DFT results

compound  space group  case  theory  remark  result
ordered Cd0.5Zn0.5Se  Pmn21  Pm substitutional on Cd  HSE06  4f levels left out  ε(1+/0) − E_v 1.83 eV; E_c − ε(1+/0) 0.02 eV
Cd3BeTe4  I-42m  Cd-on-Te antisite  HSE06  -  ε(2+/1+) − E_v 1.05 eV; E_c − ε(2+/1+) 1.01 eV; ε(1+/0) − E_v 1.09 eV; E_c − ε(1+/0) 0.98 eV; ε(0/1-) − E_v 1.65 eV; E_c − ε(0/1-) 0.41 eV
ordered Mg0.25Cd0.75Se  P-43m  Cd-on-Mg antisite  DD-RSH-CAM  -  ε(2+/0) − E_v 0.01 eV; E_c − ε(2+/0) 2.62 eV
CaAcAgTe3  P21/m  La on Ca's site  DD-RSH-CAM  -  ε(1+/0) − E_v 1.67 eV; E_c − ε(1+/0) 0.03 eV
Li5TaO5  C2/m  interstitial O  HSE06  -  ε(1-/2-) − E_v 2.46 eV; E_c − ε(1-/2-) 2.91 eV
ordered LiTa0.5Nb0.5O3  R3  H in an interstitial position  HSE06  -  ε(1+/0) − E_v 4.31 eV; E_c − ε(1+/0) 0.84 eV; ε(0/1-) − E_v 4.72 eV; E_c − ε(0/1-) 0.43 eV
wurtzite AlN  P63mc  B on Al's site next to B on Al's site  HSE06  -  ε(1+/0) − E_v 1.33 eV; E_c − ε(1+/0) 4.27 eV
monoclinic hafnia  P21/c  Si-La pair (Si_Hf–La_Hf)  HSE06  the host may rearrange around La_Hf–Si_Hf(+2)  ε(2+/0) − E_v 0.34 eV; E_c − ε(2+/0) 5.35 eV
zincite (zinc(II) oxide)  -  N-Cl pair (N_O–Cl_O)  HSE06  -  ε(1+/0) − E_v 1.06 eV; E_c − ε(1+/0) 1.48 eV
strontium stannate  Imma  vacancy on the O sublattice, 8g site at (0.25, 0.04, 0.25)  r2SCAN with HSE06 band edges  further charges may be stable; The perfect crystal gains by a distortion that a defect or a carrier set off in another calculation, so it is probably unstable at 0 K, and these numbers are for the undistorted form  ε(2+/1+) − E_v 2.70 eV; E_c − ε(2+/1+) 0.77 eV; ε(1+/0) − E_v 2.73 eV; E_c − ε(1+/0) 0.74 eV
mazorite (barium orthophosphate)  -  K substitutional on Ba, Wyck. 6c, x/a = 0, y/b = 0, z/c = 0.21  DD-RSH-CAM  further charges may be stable  ε(0/1-) − E_v 2.08 eV; E_c − ε(0/1-) 6.98 eV
Sr6TiO8  Fm-3m  Ti-on-Sr antisite  HSE06  further charges may be stable  ε(2+/1+) − E_v 3.65 eV; E_c − ε(2+/1+) 1.10 eV; ε(1+/0) − E_v 3.85 eV; E_c − ε(1+/0) 0.90 eV